DFT results

crystal, system, method, remark, result
homogeneous gas-phase silylation step RhCl(PF3)2 + SiH2Cl2 → Rh(SiHCl2)(PF3)2 + HCl, -, ωB97X-D3(BJ), -, "Rh–Cl bond distance (reacting bond, first reactant) 2.26 Å; BO_Mayer(Rh–Cl) of the reacting bond in reactant 1 0.86; first reactant's Hirshfeld charge on rhodium 0.13 e; second reactant's reacting H–Si bond length 1.47 Å; H–Si Mayer bond order in the second reactant (reacting bond) 0.94"
abstraction RhCl(PF3)2(g) + SiCl3(g) → Rh(PF3)2(g) + SiCl4(g), -, ωB97X-D3(BJ), -, "Rh–Cl bond distance (reacting bond, first reactant) 2.26 Å; BO_Mayer(Rh–Cl) of the reacting bond in reactant 1 0.86; first reactant's Hirshfeld charge on rhodium 0.13 e"
reactant-complex minimum on the gas-phase potential energy surface for the silylation RhCl(PF3)2 + SiH2Cl2 → Rh(SiHCl2)(PF3)2 + HCl, singlet spin state, ωB97X-D3(BJ), -, Rh–Cl separation for the bond that undergoes scission in the reaction 2.31 Å; Mayer bond order (MBO) of the Rh–Cl bond cleaved during the reaction 0.81; H–Si separation for the bond that undergoes scission in the reaction 1.82 Å; Mayer bond order (MBO) of the H–Si bond cleaved during the reaction 0.35; Rh–Si separation for the bond created by the reaction 2.31 Å; Rh-Si Mayer bond order (bond formed by the reaction) 0.83
homogeneous gas-phase silylation step RhCl3 + SiH4 → Rh(SiH3)Cl2 + HCl, -, ωB97X-D3(BJ), a ground state's spin is unsure, "Rh–Cl bond distance (reacting bond, first reactant) 2.16 Å; BO_Mayer(Rh–Cl) of the reacting bond in reactant 1 1.09; first reactant's Hirshfeld charge on rhodium 0.47 e"
"post-reactive complex for RhCl(PF3)2 + AlI3 → RhI(PF3)2 + AlClI2 (ligand exchange, gas phase)", singlet spin state, ωB97X-D3(BJ), -, Rh–Cl separation for the bond that undergoes scission in the reaction 3.49 Å; Mayer bond order (MBO) of the Rh–Cl bond cleaved during the reaction 0.06; Al–I separation for the bond that undergoes scission in the reaction 2.57 Å; Mayer bond order (MBO) of the Al–I bond cleaved during the reaction 0.72; Rh–I separation for the bond created by the reaction 2.67 Å; Rh-I Mayer bond order (bond formed by the reaction) 0.62
product complex for the gas-phase abstraction reaction RhCl3 + SiCl3 → RhCl2 + SiCl4, spin multiplicity 2, ωB97X-D3(BJ), -, bond length d_Rh–Cl of the additional bond between the two reacting species 2.52 Å; Rh–Cl Mayer BO (additional inter-reactant bond) 0.33; bond length d_Rh–Si of the additional bond between the two reacting species 2.61 Å; Rh–Si Mayer BO (additional inter-reactant bond) 0.30; Hirshfeld charge of the first reactant fragment -0.26 e; net spin population (α − β) on the first reactant moiety 0.97
the gas-phase protolysis Rh(MeCp)(chd) + HCl → Rh(chd)Cl + MeCpH, "MeCpH: 1-methylcyclopentadiene, chd: 1,3-cyclohexadiene", ωB97X-D3(BJ), -, "d(Rh–Cl) of the new bond in the first product 2.25 Å; Mayer bond order of the new Rh-Cl bond in the first product 0.84; Hirshfeld partial charge on the Rh atom of the first product 0.31 e; newly formed H–C bond distance in product 2 1.11 Å; H-C Mayer BO (bond formed, product 2) 0.92"
post-abstraction complex for RhCl3 + H → RhCl2 + HCl (gas phase), spin multiplicity 2, ωB97X-D3(BJ), -, Rh–Cl separation for the bond that undergoes scission in the reaction 2.46 Å; Mayer bond order (MBO) of the Rh–Cl bond cleaved during the reaction 0.43; H–Cl separation for the bond created by the reaction 1.31 Å; H-Cl Mayer bond order (bond formed by the reaction) 0.87
gas-phase reaction RhCl(CO)2 + H2O2 → Rh(OOH)(CO)2 + HCl, -, ωB97X-D3(BJ), -, "Rh–Cl bond distance (reacting bond, first reactant) 2.24 Å; BO_Mayer(Rh–Cl) of the reacting bond in reactant 1 0.84; first reactant's Hirshfeld charge on rhodium 0.27 e; second reactant's reacting H–O bond length 0.97 Å; H–O Mayer bond order in the second reactant (reacting bond) 0.98"
complex formed between RhCl(CO)2 and CH3 prior to the gas-phase abstraction yielding Rh(CO)2 and CH3Cl, spin multiplicity 2, ωB97X-D3(BJ), -, Rh–Cl separation for the bond that undergoes scission in the reaction 2.32 Å; Mayer bond order (MBO) of the Rh–Cl bond cleaved during the reaction 0.91; C–Cl separation for the bond created by the reaction 4.28 Å; C-Cl Mayer bond order (bond formed by the reaction) 0.06
complex formed between RhCl(CO)2 and SiCl3 prior to the gas-phase abstraction yielding Rh(CO)2 and SiCl4, spin multiplicity 2, ωB97X-D3(BJ), -, Rh–Cl separation for the bond that undergoes scission in the reaction 2.26 Å; Mayer bond order (MBO) of the Rh–Cl bond cleaved during the reaction 0.95; Si–Cl separation for the bond created by the reaction 3.16 Å; Si-Cl Mayer bond order (bond formed by the reaction) 0.03
gas-phase formation of RhClF5 and SiH2ClF from RhF6 and SiH2Cl2 via ligand exchange, -, ωB97X-D3(BJ), -, "d(Rh–Cl) of the new bond in the first product 2.37 Å; Mayer bond order of the new Rh-Cl bond in the first product 0.64; Hirshfeld partial charge on the Rh atom of the first product 0.86 e; newly formed Si–F bond distance in product 2 1.59 Å; Si-F Mayer BO (bond formed, product 2) 1.11; Hirshfeld charge of the silicon atom in the second product 0.44 e"
gas-phase reaction between RhCl(CO)2 and SiCl2 yielding the insertion product Rh(SiCl3)(CO)2, -, ωB97X-D3(BJ), -, Rh···Cl separation in the product after cleavage of this bond 3.82 Å; Mayer bond order of the broken Rh-Cl bond in the product 0.03; length of the newly formed Rh–Si bond in the product 2.24 Å; Mayer's bond order for the new rhodium-silicon bond in the reaction product 0.88; length of the newly formed Si–Cl bond in the product 2.03 Å; Mayer's bond order for the new silicon-chlorine bond in the reaction product 1.21
gas-phase formation of RhHCl2 and SiH3SiH2Cl from RhCl3 and Si2H6 via ligand exchange, -, ωB97X-D3(BJ), a ground state's spin is unsure, "Rh–Cl bond distance (reacting bond, first reactant) 2.16 Å; BO_Mayer(Rh–Cl) of the reacting bond in reactant 1 1.09; first reactant's Hirshfeld charge on rhodium 0.47 e"
"reaction intermediate of RhCl(CO)2 + Zn(C2H5)2 → Rh(C2H5)(CO)2 + Zn(C2H5)Cl (ligand exchange, gas phase)", "in the singlet state, with the new bonds and those yet to be cleaved", ωB97X-D3(BJ), -, Rh–Cl separation for the bond that undergoes scission in the reaction 2.40 Å; Mayer bond order (MBO) of the Rh–Cl bond cleaved during the reaction 0.48; Zn–C separation for the bond that undergoes scission in the reaction 2.40 Å; Mayer bond order (MBO) of the Zn–C bond cleaved during the reaction 0.26; Rh–C separation for the bond created by the reaction 2.13 Å; Rh-C Mayer bond order (bond formed by the reaction) 0.65
gas-phase protolysis Rh(Me-amd)(CO)2 + HCl → RhCl(CO)2 + HMe-amd, "HMe-amd: N,N'-dimethylacetamidine, Me-amd: N,N'-dimethylacetamidinate", ωB97X-D3(BJ), -, "d(Rh–Cl) of the new bond in the first product 2.24 Å; Mayer bond order of the new Rh-Cl bond in the first product 0.84; Hirshfeld partial charge on the Rh atom of the first product 0.27 e; newly formed H–N bond distance in product 2 1.00 Å; H-N Mayer BO (bond formed, product 2) 0.97"
gas-phase reaction RhCl3 + HCOOH → Rh(HCOO)Cl2 + HCl, -, ωB97X-D3(BJ), a ground state's spin is unsure, "Rh–Cl bond distance (reacting bond, first reactant) 2.16 Å; BO_Mayer(Rh–Cl) of the reacting bond in reactant 1 1.09; first reactant's Hirshfeld charge on rhodium 0.47 e"